First-principles data

Q: What does r2SCAN+rVV10 give for a free-standing (111) slab of monoclinic (P21/c) ZrO2 with 5 cation layers (O → NH substitution, 2 per 49 Å² on each side) (remark: not checked against measurements; sensitive to the arrangement of H; the k-mesh can miss a band edge)?
A: The electron affinity (EA) based on the bulk conduction band edge, averaged over the top and bottom surfaces is 2.14 eV.

Q: What does r2SCAN+rVV10 give for an unsupported 5-cation-layer (111) slab cleaved from ferroelectric o-HfO2 (Pca21) (polar axis [001], H2O-covered surfaces (4 H2O/45 Å² each)) (remark: not checked against measurements; some molecules are loosely bound and turn easily; sensitive to the arrangement of H; the k-mesh can miss a band edge)?
A: The electron affinity χ of the positively poled surface, referenced to the bulk conduction band minimum is 0.01 eV and the EA (bulk band edge, negative polar face) is 1.77 eV.

Q: What does r2SCAN+rVV10 give for a free-standing (110) film of 8 cation layers cut from monoclinic (P21/c) Hf0.5Zr0.5O2 (Hf and Zr in alternate planes, at +3% biaxial strain, bare) (remark: not checked against measurements; the k-mesh can miss a band edge)?
A: The electron affinity (EA) based on the bulk conduction band edge, averaged over the top and bottom surfaces is 1.78 eV.

Task: estimate the one-shot HSE06 on r2SCAN+rVV10 orbitals and geometries result for the 4-cation-layer unsupported (101) slab of anatase TiO2 (space group I41/amd) (2 by 1 cell, each surface having taken up 5 H2O for every 39 Å²) (remark: not checked against measurements; some molecules are loosely bound and turn easily; sensitive to the arrangement of H; one-shot gaps come out too wide in this compound; the k-mesh can miss a band edge).
Answer: electron affinity referenced to the mean vacuum level of the two surfaces 3.44 eV and theoretical energy gap (counting any surface states) 4.2 eV